According to DFT-PBEsol, the band of the O-H stretch of weakly hydrogen-bonded OH bonded to Si (the higher in wavenumber of 2 such; 2 modes per cell) at the reacting site before the step O-H* + Hf(NEtMe)4 → O-Hf(NEtMe)3* + HNEtMe on alpha-cristobalite SiO₂ (101) surface carrying 4.9 × 10¹⁴ single silanols/cm² (1.6 nm² cell) (remark: not checked against measurements) has an IR intensity per cell with the field normal to the surface of 3.4 km/mol.
At the HISS level, the (Ca_Hf–Fᵢ) defect complex in monoclinic HfO₂ in P2₁/c (net spin 0 μB at charge -1 and 1 μB at charge -2) (remark: the same atoms are lower as another defect; a lower electronic state was found; it has rearranged away from the named sites; one charge is never the lowest (negative U); from an extrapolated curve; such barriers missed their lab check, and real ones can be far lower) shows an E_b,n (classical, CC diagram, q = -1 before capture) of 0.11 eV and a Marcus barrier for electron capture in charge state -1 of 0.03 eV.